acid hydrolysis of the Ge–Te bond in the GeTe cluster model GeH2(OH)-TeGeH3 by aqueous H3O⁺, 1 M etchant, +3 explicit H2O, direct reaction, no adduct formed; ωB97M-V/C-PCM//B3LYP-D4 (remark: this method missed its lab check; probably too high, as the hydronium must stay beside the bond); Gibbs energy barrier at 25 °C (largest rise from the reactants or any minimum reached first) 125.6 kJ/mol; log10 of the Eyring rate per bond in s⁻¹ (25 °C, 1 mol/L of etchant) -9.2